Ir substituted for one Ti atom 4.2 Å below the TiN(100) surface was studied in rev-vdW-DF2 (remark: this method missed its lab check on pure metals), where its Ir-for-Ti substitution energy vs. solid iridium and titanium equals 6.93 eV.
the H_Mo defect 3.0 Å below the Mo(100) surface (H sits at the side of the vacancy, whose formation is included) was studied in rev-vdW-DF2 (remark: this method missed its lab check on pure metals), where its replacement energy of Mo by H, with ½ H2(g) as the H source and solid Mo as the Mo reservoir equals 2.24 eV and its solute segregation energy (zero at the corresponding site 4.6 Å deep, negative where this site is more stable) equals -0.67 eV.
Within RPBE on rescaled rev-vdW-DF2 geometries, Ga_Ni in FM Ni(100) (site depth 5.2 Å) (remark: the same calculation in rev-vdW-DF2 missed its lab check on pure metals) is found to have a Ga_Ni defect formation energy with chemical potentials from gas-phase GaH3 minus 3/2 H2 for Ga and the ferromagnetic elemental solid for Ni of -2.10 eV.
Within r²SCAN+rVV10 on rescaled rev-vdW-DF2 geometries, the Si-terminated NbSi2(10-12) surface with one Si atom at 0.4 Å depth replaced by Pd (remark: the same calculation in rev-vdW-DF2 missed its lab check on pure metals) is found to have a Pd-for-Si substitution energy vs. solid palladium and silicon of 0.70 eV and a solute segregation energy (zero at the corresponding site 4.1 Å deep, negative where this site is more stable) of -0.87 eV.